Calculated properties

According to HSE06+D3, C₆H₁₀N₄O (P1̄) (pressure: 1 GPa) has a computed smallest direct gap of 5.122 eV and a hole mass (harmonic mean over directions) of 4.155 m_e.